Calculations on ZnBi2PbO6 [R3] with DFT (PBEsol) yield a lowest zone-center optical phonon frequency (negative if imaginary) of 84.91 cm^-1. Calculations on CoNiCuAl3 [Amm2] with DFT-LDA yield a heat of formation of -0.55 eV per atom.